{"formula": "MnB₄", "sg": "Pnnm", "xc": "WC", "density of states within about 0.2 eV of the Fermi level [states/eV per atom]": 0.173, "spin polarisation near the Fermi level [%]": -17.23, "largest spin moment on one atom [μB]": 0.556}
{"formula": "Cu₄NiAl", "sg": "P4/mmm", "xc": "r2SCAN", "density of states within about 0.2 eV of the Fermi level [states/eV per atom]": 0.411, "Drude plasma energy (mean over directions) [eV]": 6.224, "Drude plasma energy (in the basal plane) [eV]": 6.008, "Drude plasma energy (along c) [eV]": 6.635, "resistivity times mean free path, ρλ (mean over directions) [10⁻¹⁶ Ω m²]": 8.663, "resistivity times mean free path, ρλ (in the basal plane) [10⁻¹⁶ Ω m²]": 8.894}
{"formula": "Co₂YSi₂", "sg": "I4/mmm", "case": "fixed YAu₂Si₂ cell", "xc": "PBEsol+SOC", "density of states within about 0.2 eV of the Fermi level [states/eV per atom]": 0.671, "largest spin moment on one atom [μB]": 0.641, "largest orbital moment on one atom, in size [μB]": 0.031}
{"formula": "Ru₄NiCo₃", "sg": "Im3̄m", "xc": "WC", "density of states within about 0.2 eV of the Fermi level [states/eV per atom]": 1.808, "spin polarisation near the Fermi level [%]": -46.33, "largest spin moment on one atom [μB]": 1.442}
{"formula": "Ti₃Si", "sg": "Pm3̄n", "xc": "WC", "density of states within about 0.2 eV of the Fermi level [states/eV per atom]": 1.468}
{"formula": "Ga₃IrMg₃Ge₂", "sg": "P6̄2m", "xc": "PBEsol", "remark": "doubtful", "density of states within about 0.2 eV of the Fermi level [states/eV per atom]": 0.359}
{"formula": "AlGaNAs", "sg": "R3m", "case": "[0001]–[112̄0] shear strain: +2.4%", "xc": "LDA", "density of states within about 0.2 eV of the Fermi level [states/eV per atom]": 0.154, "mean Fermi velocity [10⁵ m/s]": 5.118, "energy relative to the unstrained cell [meV/atom]": 1.072, "shear stress [GPa]": 0.908}
{"formula": "Zr2V2W3", "sg": "R-3m", "xc": "PBEsol", "density of states within about 0.2 eV of the Fermi level [states/eV per atom]": 1.205, "shear modulus (Hill average) [GPa]": 50.77, "Young's modulus (Hill average) [GPa]": 140.6, "elastic constant C11 [GPa]": 267.4, "elastic constant C12 [GPa]": 160.8, "elastic constant C13 [GPa]": 167.6}
{"formula": "hcp Ni", "sg": "P6₃/mmc", "case": "[11̄00]–[112̄0] shear strain: +4.5%", "measured": "unstrained Ni (fcc, Fm-3m): ordered moment 0.6 μB (for Ni, 0 K, neutron diffraction)", "xc": "r2SCAN+rVV10", "density of states within about 0.2 eV of the Fermi level [states/eV per atom]": 1.489, "mean Fermi velocity [10⁵ m/s]": 2.589, "spin polarisation near the Fermi level [%]": -80.64, "largest spin moment on one atom [μB]": 0.697}
{"formula": "CuBaGe", "sg": "P6₃/mmc", "xc": "PBEsol", "density of states within about 0.2 eV of the Fermi level [states/eV per atom]": 0.735, "shear modulus (Hill average) [GPa]": 20.45, "Young's modulus (Hill average) [GPa]": 54.28, "elastic constant C11 [GPa]": 84.66, "elastic constant C12 [GPa]": 52.10, "elastic constant C13 [GPa]": 31.00}
{"formula": "PbNiFe₂", "sg": "F4̄3m", "xc": "vdW-DF", "density of states within about 0.2 eV of the Fermi level [states/eV per atom]": 0.631, "mean Fermi velocity [10⁵ m/s]": 3.906, "spin polarisation near the Fermi level [%]": -27.01, "largest spin moment on one atom [μB]": 2.844}
{"formula": "RuTiHfN₃", "sg": "I4mm", "xc": "PBEsol", "density of states within about 0.2 eV of the Fermi level [states/eV per atom]": 0.390, "Drude plasma energy (mean over directions) [eV]": 5.035, "Drude plasma energy (in the basal plane) [eV]": 5.983, "Drude plasma energy (along c) [eV]": 2.108, "resistivity times mean free path, ρλ (mean over directions) [10⁻¹⁶ Ω m²]": 11.98, "resistivity times mean free path, ρλ (in the basal plane) [10⁻¹⁶ Ω m²]": 8.527}
{"formula": "Ni₂Mo", "sg": "Fd3̄m", "case": "fixed NbNi₂ cell", "xc": "HSEsol", "density of states within about 0.2 eV of the Fermi level [states/eV per atom]": 0.469, "spin polarisation near the Fermi level [%]": -11.66, "largest spin moment on one atom [μB]": 0.904}
{"formula": "BiPbAu", "sg": "P3m1", "xc": "LDA", "density of states within about 0.2 eV of the Fermi level [states/eV per atom]": 0.501, "mean Fermi velocity [10⁵ m/s]": 10.23}
{"formula": "Nb₂TaHfC₂", "sg": "P3m1", "xc": "HSE06", "density of states within about 0.2 eV of the Fermi level [states/eV per atom]": 0.491}
{"formula": "Mg2Y3Sc", "sg": "P4/mmm", "case": "+3% uniaxial strain along [100]", "xc": "r2SCAN", "density of states within about 0.2 eV of the Fermi level [states/eV per atom]": 1.468, "energy relative to the unstrained cell [meV/atom]": 2.920, "uniaxial stress, positive in tension [GPa]": 0.887}
{"formula": "ZnRh₂Pt", "sg": "Cmmm", "xc": "SCAN+rVV10", "density of states within about 0.2 eV of the Fermi level [states/eV per atom]": 0.801, "mean Fermi velocity [10⁵ m/s]": 4.809}
{"formula": "GaZrSc₂C", "sg": "P4/mmm", "case": "fixed Sc₂TiGaC cell", "xc": "SCAN", "density of states within about 0.2 eV of the Fermi level [states/eV per atom]": 0.353}
{"formula": "Fe₃Cd₂Si", "sg": "R3̄m", "case": "biaxially strained by +2.4% in the (0001) plane, cell otherwise fixed", "xc": "WC", "density of states within about 0.2 eV of the Fermi level [states/eV per atom]": 0.883, "spin polarisation near the Fermi level [%]": -56.07, "largest spin moment on one atom [μB]": 2.223}
{"formula": "TaZn5", "sg": "P-62m", "xc": "PBEsol", "density of states within about 0.2 eV of the Fermi level [states/eV per atom]": 0.535, "shear modulus (Hill average) [GPa]": 58.04, "Young's modulus (Hill average) [GPa]": 150.2, "elastic constant C11 [GPa]": 176.9, "elastic constant C12 [GPa]": 102.0, "elastic constant C13 [GPa]": 80.27}
{"formula": "CoSi", "sg": "C2/m", "case": "on the lattice of PtSi", "xc": "SCAN", "density of states within about 0.2 eV of the Fermi level [states/eV per atom]": 0.724, "mean Fermi velocity [10⁵ m/s]": 3.759}
{"formula": "Ga₂CuTa", "sg": "P4/mmm", "xc": "LDA+SOC", "density of states within about 0.2 eV of the Fermi level [states/eV per atom]": 0.239, "mean Fermi velocity [10⁵ m/s]": 7.077}
{"formula": "Ag₂Pt₅Pd", "sg": "Immm", "case": "uniaxial strain ε = -0.8% along [001]", "xc": "r2SCAN+SOC", "density of states within about 0.2 eV of the Fermi level [states/eV per atom]": 0.858}
{"formula": "Rh₆MoSi", "sg": "P4/mmm", "xc": "HSE06", "density of states within about 0.2 eV of the Fermi level [states/eV per atom]": 0.442}
{"formula": "Al₂CuPt", "sg": "Cmme", "xc": "r2SCAN+SOC", "density of states within about 0.2 eV of the Fermi level [states/eV per atom]": 0.205}
{"formula": "Sn₂Cu₂Ni₃Co", "sg": "Fmmm", "case": "under 6 GPa", "xc": "r2SCAN", "density of states within about 0.2 eV of the Fermi level [states/eV per atom]": 0.402}
{"formula": "PdNi2Sn4", "sg": "R-3m", "case": "at 8 GPa", "xc": "r2SCAN", "density of states within about 0.2 eV of the Fermi level [states/eV per atom]": 0.302}
{"formula": "Cr₃Ta₄", "sg": "P6/mmm", "xc": "AM05", "density of states within about 0.2 eV of the Fermi level [states/eV per atom]": 0.776}
{"formula": "CuPt", "sg": "P4/nmm", "xc": "LDA", "density of states within about 0.2 eV of the Fermi level [states/eV per atom]": 0.825, "mean Fermi velocity [10⁵ m/s]": 4.167}
{"formula": "CrSeTe", "sg": "P3m1", "xc": "rVV10+SOC", "density of states within about 0.2 eV of the Fermi level [states/eV per atom]": 0.551, "largest spin moment on one atom [μB]": 2.663, "largest orbital moment on one atom, in size [μB]": 0.007}
{"formula": "ordered Sn₀.₆Si₀.₄", "sg": "Imm2", "xc": "r2SCAN+D3(BJ)", "density of states within about 0.2 eV of the Fermi level [states/eV per atom]": 0.038}
{"formula": "TiNb₃C₄", "sg": "Cmmm", "xc": "optB86b-vdW", "density of states within about 0.2 eV of the Fermi level [states/eV per atom]": 0.367}